DFT results

Formula & System & Theory & Remark & Result \\
\hline
isolated neutral Ti–Rb atom pair & lowest electronic state found, head-on collision, by centre-of-mass energy & scalar-relativistic PBE0 & not checked against measurements & distance of closest approach r$_0$ at E = 1000 eV 0.560 Å; distance of closest approach r$_0$ at E = 3000 eV 0.3866 Å \\
gas-phase abstraction pathway from BBr$_3$ + H to BBr$_2$ + HBr & - & CCSD(T)//ωB97X-D3(BJ) & the same calculation in ωB97M-V missed its lab check on activation energies; its basis overbinds saddles with such heavy atoms, so the barrier is probably too low & H(TS) − H(separated reactants) at 298 K on the doublet (S = 1/2) surface 72.0 kJ/mol \\
an O vacancy with added H near the interface of amorphous Al2O3 on amorphous InGaZnO4 & 5.1 Å into the amorphous Al2O3 from interface 1 & r2SCAN & one site in one model; shallow levels aren't counted; the passivant doesn't stay bonded at the defect & only stable charge state within the gap of amorphous InGaZnO$_4$ 3 e \\
isolated Ru adatom on 2 ML of pseudomorphic Ru on Rh(111) & - & transition-state theory on r2SCAN+rVV10 with PBEsol's prefactor & not checked against measurements; the slab's magnetism may be an artefact; the added element's arrangement is assumed & single-path hopping rate in the most favourable direction at 25 °C 5100 s⁻¹; single-path hopping rate in the most favourable direction at 100 °C 300000 s⁻¹; single-path hopping rate in the most favourable direction at 250 °C 3.2e+07 s⁻¹; single-path hopping rate in the most favourable direction at 400 °C 4.2e+08 s⁻¹ \\